crystal; case; theory; remark; result
pristine RuAl (110) facet; "surface Ru atom (bonded to 6 Al and 4 Ru, and to Si and Cl of the adsorbate; 0.2 Å above the adsorbate-free surface's top heavy atom; one of 2 alike) beside reacted Si2Cl6 (split into Cl3Si2 (on Ru) and 3 × Cl (on Al and Ru)), adsorbate coverage of 1.00 per nm²"; PBEsol ΔSCF on r²SCAN+rVV10 geometries; "its lab check passed, but had no case like this; other products may be lower"; Ru 3d5/2 chemical shift referenced to the substrate's own Ru 3d5/2 line 0.35 eV
gas-phase dissociative ionization e⁻ + MgMeCl → MgMe⁺ + Cl + 2 e⁻; -; ωB97M-V//ωB97X-D3(BJ); not checked against measurements; thermochemical threshold Eth(0 K) 11.50 eV
perovskite-phase SrTiO3 with In occupying 1 of the Ti sites and F occupying 1 of the O sites in 4 formula units; lowest-energy configuration found, zero stress, space group P1, pseudocubic axes a ≤ b ≤ c, single-domain response at 0 K and constant strain; LDA; "the same calculation in r2SCAN+rVV10 missed its lab check; the cell is polar, so this may be a frozen ferroelectric's response; omits the quantum motion that keeps real SrTiO3 non-polar"; "large-signal εr (E ∥ a, ±1 MV/cm) 80.3; a-axis polarisation induced by a field of 1 MV/cm in the less polarisable sense 6.57 μC/cm²; energy storage density (ESD) at 1 MV/cm in the stiffer of the ±a directions 3.08 J/cm³; ΔPa at E = 1 MV/cm (softer polarity) 7.48 μC/cm²; energy storage density at 1 MV/cm along the a axis, in the softer sense 3.65 J/cm³"
Ir(111) with a quarter monolayer of O adsorbed at fcc hollows in a (2×2) pattern; C atom (bonded to H and 2 C, and to Ir of the surface) of intact adsorbed MgCp2, adsorbate coverage of 0.98 per nm²; r²SCAN on r²SCAN+rVV10 geometries; partly dissociated, with a bond stretched by over 18%; "Bader effective charge of carbon in the ground state -0.14 e; Bader charge of C with the core hole (hole charge included) -1.12 e; Bader electrons gained by the adsorbate upon core-hole creation (overestimates the charge transfer) 0.71"
dissociation of an isolated SiF2(NH3) molecule into SiF(NH3) and F⁻ upon capture of a free electron; -; PBE0-D3(BJ)//ωB97X-D3(BJ); not checked against measurements; thermochemical threshold Eth(0 K) 3.03 eV
nitrogen incorporated in place of oxygen in an amorphous In-Ga-O network (In-to-Ga ratio of 1 to 1); mean across 3 sites, local environment of the replaced O: 2 × In + 1 × Ga; HSE06; "a learned potential made the glass; not checked against measurements, and a related check on crystals missed"; energy change on filling the oxygen vacancy from ½N2 (charge +2 before and -1 after, Fermi level at the conduction band edge, negative if favourable) 0.39 eV
Cl-doped Ta(110) (one substitutional dopant, site 2.2 Å below the surface); off-site relaxation of Cl; r²SCAN+rVV10 on rescaled rev-vdW-DF2 geometries; the same calculation in rev-vdW-DF2 missed its lab check on pure metals; "substitution energy ΔE_sub (Cl source: HCl gas minus 0.5 H2, Ta sink: solid Ta) 2.65 eV; E_segr from a like site at 4.6 Å depth to this site (negative if exothermic) 0.25 eV"
CH2C(O)CHC(C)O* fragmentation step giving CH2C(CH)O* + CCO* on an Ru(10-11) slab; -; harmonic transition-state theory on r²SCAN+rVV10//rev-vdW-DF2; the same calculation in rev-vdW-DF2 missed its lab check on barriers; "log10 of the forward rate constant in s⁻¹ at 200 °C 1.1; log10 of the forward rate constant in s⁻¹ at 300 °C 3.4; log10 of the forward rate constant in s⁻¹ at 400 °C 5.1; log₁₀(k_−1/s⁻¹), reverse step, per site with θ = 1 for each reacting adsorbate, T = 300 °C 2.8"